{"formula": "α-cristobalite SiO2(101) with 4.9 single silanols per nm²", "case": "band of the Si-O stretch of OH bonded to Si (mixed with the bend of OH bonded to Si; motion of the slab's own bonds; 5 modes per cell) at the reacting site before the step O-H* + Hf(NEtMe)4 → O-Hf(NEtMe)3* + HNEtMe, 1.6 nm² cell", "xc": "rev-vdW-DF2", "remark": "not checked against measurements", "IIR per cell (E ⊥ surface) [km/mol]": 320}